First-principles data

DFT (r2SCAN) predicts that Ta in place of Al at the Σ = 9 (221) symmetric tilt grain boundary (tilt axis [1-10]) in CsCl-type NiAl (solute swapped for an Al atom 0.2 Å from the plane of the boundary, one per 0.74 nm² of boundary area) (remark: not checked against measurements) has an impurity segregation energy with respect to a substitutional lattice site in bulk NiAl (negative if bound) of -0.16 eV. DFT (r2SCAN) gives Ti on the Al site at the coincidence interface between NiAl(110) and Si-terminated 3C-SiC(111) (solute occupying the most open Al site, one per 1.16 nm², surface cells matched 10:14, rotated by 10.9°, SiC strained 1.4% and -0.6%) (remark: not checked against measurements; an idealized interface, with no sites tried inside the SiC) an impurity segregation energy with respect to a substitutional lattice site in bulk NiAl (negative if bound) of 0.21 eV. r2SCAN+rVV10 predicts that Cl substituting for Al at the coincidence interface of NiAl(110) with two sheets of graphene (substitution at the most compressed Al site, coverage one solute per 1.04 nm², 9:20 surface-cell coincidence, twist 30°, graphene strained 0.8%/-1.2%) (remark: not checked against measurements; an idealized interface, with no sites tried inside the graphene) has an impurity segregation energy with respect to a substitutional lattice site in bulk NiAl (negative if bound) of -0.35 eV.